According to CCSD(T)//ωB97X-D3(BJ), Cl atom elimination from Si(CF3)Cl2 upon gas-phase electron capture to leave the Si(CF3)Cl⁻ anion (remark: not checked against measurements) has a thermochemical threshold at 0 K of 1.40 eV.